According to r2SCAN on r2SCAN+rVV10 geometries, the adsorbed product of the step O-SbCl2* + Sb(SiMe3)3 → O-SbCl(Sb(SiMe3)2)* + SiMe3Cl (earlier: SbCl3 binds at O-H and loses Cl as HCl) on α-cristobalite SiO2 (101) with silanol number α_OH = 4.9 nm⁻² (single silanols) (coverage 0.61 per nm²) (remark: the product may have lower forms) has a shift of the vacuum level by the adsorbate (relative to the adsorbate-free surface) of -0.59 eV.